Simulation summary

At the DFT-PBE level, a two-dimensional crystal of TaSe₂ (uniaxial strain of +1% in the sheet plane, transverse to the shortest primitive vector) (remark: without LO-TO splitting) shows an ω_max(Γ) of 252 cm^-1.
At the MACE-MPA-0 (machine-learned potential) level, Sc2GaAlN4 (space group P3m1) (remark: without LO-TO splitting) shows an ω_max(Γ) of 701 cm^-1.
At the MEAM (force field) level, hcp Co (+0.8% biaxial strain parallel to (0001)) (remark: without LO-TO splitting) shows an ω_max(Γ) of 269 cm^-1.
According to DFT-PBE, wurtzite MgTe (space group P6₃mc, #186) (remark: without LO-TO splitting) has an ω_max(Γ) of 254 cm^-1.